Calculated properties

With r²SCAN+rVV10, we obtain for the ligand transfer O* + SOF2 → O-SOF* + F*, which hands F to a top Hf atom (originally bonded to 6 O) on clean m-HfO2(-111) (1.31 nm² surface cell) a length of the F–Hf bond formed in the reaction, in the product geometry of 1.92 Å and a length of the S–O bond formed in the reaction, in the product geometry of 1.54 Å.